Computed values

Formula, Symmetry, Functional, Remark, Result
Al2Ga2N3Sb, "C2, no. 5", r2SCAN+D3(BJ), doubtful: it includes the strain energy of another functional's geometry, formation energy per atom -0.5 eV/atom
LaLuO6Y2, "P3m1, no. 156", PBEsol, -, static dielectric constant κ 22